DFT results

[r2SCAN+U] MnMgBi2O6 (#146), T = 300 K: lattice thermal conductivity (a) = 3.7 W/(m K), lattice thermal conductivity (b) = 3.7 W/(m K), lattice thermal conductivity (c) = 3.9 W/(m K)
[r2SCAN+rVV10] BiCs4SbCl12 (#141), T = 300 K: lattice thermal conductivity (a) = 0.36 W/(m K), lattice thermal conductivity (b) = 0.36 W/(m K), lattice thermal conductivity (c) = 0.41 W/(m K)
[r2SCAN] TmP5 (#11), T = 300 K: lattice thermal conductivity (a) = 6.5 W/(m K), lattice thermal conductivity (b) = 8.9 W/(m K), lattice thermal conductivity (c) = 7.8 W/(m K)
[r2SCAN] CaAl2As2 (R-3m), at 300 K: lattice thermal conductivity (a) = 15 W/(m K), lattice thermal conductivity (b) = 15 W/(m K), lattice thermal conductivity (c) = 12 W/(m K)